Computed values

1. Tl3YBi2S6 (C2/m): r2SCAN+rVV10 K/μ 1.92, longitudinal sound velocity 3.52 km/s, transverse acoustic velocity 1.95 km/s, average sound speed v_avg 2.18 km/s, TD 217 K, minimum lattice thermal conductivity 0.47 W m⁻¹ K⁻¹
2. C8H8Cl2N4 (P-1): r2SCAN+rVV10 K/μ 2.04, longitudinal sound velocity 3.56 km/s, transverse acoustic velocity 1.94 km/s, average sound speed v_avg 2.16 km/s, TD 296 K, minimum lattice thermal conductivity 0.87 W m⁻¹ K⁻¹
3. antiperovskite Ti3TlN: DFT (r2SCAN) (remark: metallic, and in good metals electrons carry most of the heat) K/μ 2.11, longitudinal sound velocity 5.56 km/s, transverse acoustic velocity 3.00 km/s, average sound speed v_avg 3.34 km/s, TD 405 K, minimum lattice thermal conductivity 1.1 W m⁻¹ K⁻¹
4. CuC2S2O6F6 (P-1): r2SCAN+rVV10 K/μ 1.69, longitudinal sound velocity 3.59 km/s, transverse acoustic velocity 2.07 km/s, average sound speed v_avg 2.29 km/s, TD 297 K, minimum lattice thermal conductivity 0.81 W m⁻¹ K⁻¹
5. YAgSnS4 (Imma): DFT (r2SCAN) K/μ 2.94, longitudinal sound velocity 4.56 km/s, transverse acoustic velocity 2.21 km/s, average sound speed v_avg 2.48 km/s, TD 256 K, minimum lattice thermal conductivity 0.60 W m⁻¹ K⁻¹
6. Bi6GeSe10 (R-3m): r2SCAN+rVV10 K/μ 1.62, longitudinal sound velocity 2.97 km/s, transverse acoustic velocity 1.73 km/s, average sound speed v_avg 1.92 km/s, TD 188 K, minimum lattice thermal conductivity 0.39 W m⁻¹ K⁻¹
7. Cr3Sb(PO4)4 (Pm): r2SCAN+U K/μ 1.71, longitudinal sound velocity 5.41 km/s, transverse acoustic velocity 3.10 km/s, average sound speed v_avg 3.44 km/s, TD 454 K, minimum lattice thermal conductivity 1.3 W m⁻¹ K⁻¹
8. TaRhPd2 (P4/mmm): DFT (r2SCAN) (remark: metallic, and in good metals electrons carry most of the heat) K/μ 2.08, longitudinal sound velocity 5.42 km/s, transverse acoustic velocity 2.94 km/s, average sound speed v_avg 3.28 km/s, TD 396 K, minimum lattice thermal conductivity 1.0 W m⁻¹ K⁻¹